crystal	symmetry	case	measured	theory	result
Au3VTe4	P-43m	(311) surface	-	r²SCAN+rVV10	E_surf 0.48 J/m²
In30SnMoO32	P4mm	-	-	r2SCAN meta-GGA	rigidity modulus 27 GPa; tensile modulus 73 GPa
L12 ZnPt3	Pm-3m, No. 221	-	-	r2SCAN meta-GGA	bulk modulus K 236 GPa
Ti2LiN3	C2/m, No. 12	-	-	HSE06 hybrid DFT	average volume per atom 9.2 Å³ per atom
NiSc3Si3	C2/m, No. 12	-	-	r2SCAN meta-GGA	average formation energy E_f for a vacancy set 2.01 eV
FeMoP	P4/nmm, No. 129	-	-	r2SCAN meta-GGA	enthalpy of formation -0.36 eV per atom
Nb9Ta3Ga2Sc9CoO48	P2, No. 3	-	-	r2SCAN meta-GGA	enthalpy of formation -3.15 eV per atom
vanadium(II) phosphate (V3(PO4)2)	Pca2_1, No. 29	neutral vacancy on the vanadium sublattice (v_V), V-rich chemical potentials	-	r²SCAN+U	formation energy 1.57 eV
GdBaO2F	Imma, No. 74	-	-	r2SCAN meta-GGA	crystallographic density Dx 6.55 g/cm^3; energy relative to competing phases 98 meV per atom; E_coh 6.12 eV per atom
pentacopper silicide (Cu5Si)	C2/m, No. 12	-	-	r2SCAN meta-GGA	bulk modulus K 164 GPa
CuNd3O6 (10-1) surface	C2/m, No. 12	-	-	r2SCAN meta-GGA	E_surf 0.90 J/m²
CdCuAgSiSe4	I-4, No. 82	-	-	HSE06 hybrid DFT	calculated smallest direct gap 1.38 eV
Pt7Sc	Cmmm, No. 65	-	-	r2SCAN meta-GGA	rigidity modulus 87 GPa; tensile modulus 233 GPa
PbO2	P-1	-	PbO2 (P42/mnm): cohesive energy 232 kcal/mol; PbO2 (tetragonal, P42/mnm): density 9375 kg/m³ (293 K)	r2SCAN meta-GGA	crystallographic density Dx 9.11 g/cm^3; E_coh 3.75 eV per atom
V8Al9Zn14CuN32	P1, No. 1	-	-	r2SCAN meta-GGA	rigidity modulus 82 GPa; tensile modulus 213 GPa
HfZr2GeO8	I-42m	-	-	r2SCAN meta-GGA	enthalpy of formation -3.28 eV per atom
WNa6N4	P6_3mc, No. 186	-	-	r2SCAN meta-GGA	bulk modulus K 54 GPa
LiSiC	P-3m1, No. 164	-	-	HSE06 hybrid DFT	calculated band gap Eg 0.00 eV
Al2Ir2RuSi	P4mm, No. 99	-	-	DFT (PBEsol)	bulk modulus K 251 GPa
InMg2LiTe4	I-42m, No. 121	start: r²SCAN	-	G₀W₀@r²SCAN	G0W0-corrected r2SCAN minimum direct band gap 3.28 eV; energy difference between the lowest direct and fundamental quasiparticle gaps (G₀W₀, r²SCAN starting point) 0.00 eV
SrHfO3	Pnma	element: O	-	r²SCAN, initial state alone	mean initial-state EB(O 1s) 525.92 eV; range of initial-state O 1s binding energies across sites 0.02 eV
Ag7Pd	Fm-3m, No. 225	-	-	r2SCAN meta-GGA	bulk modulus K 113 GPa
TiGaO3	P1, No. 1	-	-	r²SCAN+U	largest atomic magnetic moment 0.68 μ_B; μ_0M_s 0.00 T; E(lowest non-FM order) − E(FM) -0.7 meV per magnetic atom
SnGaIn3Se3S	Pa-3, No. 205	-	-	r²SCAN+rVV10	average volume per atom 27.1 Å³ per atom